CaTlO3 in Pm-3m | DFT-LDA | mean density of states in a window of roughly ±0.2 eV centred on E_F 0.282 states/eV per atom
Sc2Sn3N4 in P-3m1 | DFT-LDA | cell volume per atom 14 Å3/atom
half-Heusler NdNiBi | MACE-MPA-0 (machine-learned potential) | cell volume per atom 24 Å3/atom
CsUAuS3 in Cmcm | PET-OMat-S (machine-learned potential) | formation energy from the elements -1.1 eV atom⁻¹
La8P4Se2S in C2/m, -1.6% uniaxial strain along [010] | HSE06 hybrid DFT | cell volume per atom 29 Å3/atom
Cs4RbAuO2Se in P4/mmm | rSCAN (remark: doubtful: it includes the strain energy of another functional's geometry) | formation energy from the elements -1.1 eV atom⁻¹
BaYCrNiO5 in P4mm | HSE06 hybrid DFT | mean density of states in a window of roughly ±0.2 eV centred on E_F 0.049 states/eV per atom | spin polarization around the Fermi energy 80.43 % | largest single-site spin moment (m_max) 2.800 μ_B
TiZrVS6 in P3m1, using the HfZrVS6 cell parameters | r²SCAN+rVV10 | largest single-site spin moment (m_max) 1.342 μ_B
sodium sulfhydrate in P2_1/m | DFT (PBEsol) | elastic-constant Debye temperature T_D 280.9 K
Cu7Ag2 in P-31m | DFT (PBEsol) | lowest Γ-point phonon frequency excluding acoustic modes (imaginary reported as negative) 79.02 1/cm
V2PdAg in P4/mmm | DFT (PBEsol) | B_0 194 GPa
SrZrSbAsO8 in Cm | MS2 (remark: doubtful: it includes the strain energy of another functional's geometry) | formation energy from the elements -2.2 eV atom⁻¹
Ca2HgO2I2 in C2/m | LAK | cell volume per atom 26 Å3/atom
LaZn2 in Imma | DFT (PBEsol) | mean density of states in a window of roughly ±0.2 eV centred on E_F 0.802 states/eV per atom
AlGaIn6N6P2 in Cm | SevenNet-0 (machine-learned potential) | cell volume per atom 17 Å3/atom
ZrTi4Se10 in P-3m1, pressure: 1 GPa | optB86b-vdW | mean density of states in a window of roughly ±0.4 eV centred on E_F 0.380 states/eV per atom